Calculated properties

Formula; Case; Functional; Σq_IAO(outer H2O) [e]
[Ti(C6H13NO3)(OH)2] in aqueous solution; "octahedral, singlet, ligand bound by 2 alcohol O, 1 alcohol OH and 1 amine N, protonated at coordinated alcohol O; ligand, in any protonation state: triethanolamine"; ωB97M-V/SMD//B3LYP-D4 with 12 explicit outer waters; -0.13
[Ge(C6H4O2)(H2O)] in aqueous solution; "trigonal pyramidal, singlet, ligand bound by 2 phenolic O; ligand, in any protonation state: catecholate"; ωB97M-V/SMD//B3LYP-D4 with 12 explicit outer waters; 0.03
aqueous species Ti(C2H3O2)(H2O)5²⁺; "pentagonal bipyramidal, doublet, ligand bound by 2 carboxyl O; ligand, in any protonation state: acetate"; ωB97M-V/SMD//B3LYP-D4 with 12 explicit outer waters; 0.62
aqueous species La(C6H5O2)(H2O)7²⁺; "dodecahedral, singlet, ligand bound by 1 phenolic O, protonated at phenolic O; ligand, in any protonation state: catecholate"; ωB97M-V/SMD//B3LYP-D4 with 12 explicit outer waters; 0.38
monoanion [Mn(C6H4O2)(OH)(H2O)3]⁻ in water solution; "octahedral, sextet, ligand bound by 2 phenolic O; ligand, in any protonation state: catecholate"; ωB97M-V/SMD//B3LYP-D4 with 12 explicit outer waters; -0.43
[Ir(C2H8N2)(H2O)4]³⁺(aq); "octahedral, singlet, ligand bound by 2 amine N; ligand, in any protonation state: ethylenediamine"; ωB97M-V/SMD//B3LYP-D4 with 12 explicit outer waters; 0.75
[Fe(CH2N5)(CH3N5)(OH)2(H2O)2] in aqueous solution; "octahedral, sextet, ligand bound by 2 ring N, protonated at ring N; ligand, in any protonation state: 5-aminotetrazolate"; ωB97M-V/SMD//B3LYP-D4 with 12 explicit outer waters; -0.04
aqueous [Mn(CH2N5)2(H2O)4]; "octahedral, sextet, ligand bound by 2 ring N; ligand, in any protonation state: 5-aminotetrazolate"; ωB97M-V/SMD//B3LYP-D4 with 12 explicit outer waters; -0.01
aqueous [Pd(C2O4)(OH)(H2O)]⁻; "square planar, singlet, ligand bound by 2 carboxyl O; ligand, in any protonation state: oxalate"; ωB97M-V/SMD//B3LYP-D4 with 12 explicit outer waters; -0.19
[VO(NH3)(OH)(H2O)3]+ (solvent: water); doublet state, octahedral geometry; ωB97M-V/SMD//B3LYP-D4 with 12 explicit outer waters; 0.30
Au(C3H2O4)(OH)²⁻ ion in water solution; "linear, singlet, ligand bound by 1 carboxyl O; ligand, in any protonation state: malonate"; ωB97M-V/SMD//B3LYP-D4 with 12 explicit outer waters; -0.61
[Cr(C2O4)(OH)(H2O)3] in aqueous solution; "octahedral, quartet, ligand bound by 2 carboxyl O; ligand, in any protonation state: oxalate"; ωB97M-V/SMD//B3LYP-D4 with 12 explicit outer waters; 0.14
aqueous species Zr(C4H4O5)(H2O)5²⁺; "capped trigonal prismatic, singlet, ligand bound by 1 alcohol O and 1 carboxyl O, protonated at carboxyl O; ligand, in any protonation state: L-malate"; ωB97M-V/SMD//B3LYP-D4 with 12 explicit outer waters; 0.75
[Sc(C5H7O2)(OH)(H2O)3]+ (solvent: water); "octahedral, singlet, ligand bound by 2 carbonyl O; ligand, in any protonation state: acetylacetonate"; ωB97M-V/SMD//B3LYP-D4 with 12 explicit outer waters; 0.28
aqueous [Mn(C2H7NO)(OH)(H2O)3]⁺; "octahedral, sextet, ligand bound by 1 alcohol OH and 1 amine N, protonated at coordinated alcohol O; ligand, in any protonation state: ethanolamine"; ωB97M-V/SMD//B3LYP-D4 with 12 explicit outer waters; 0.07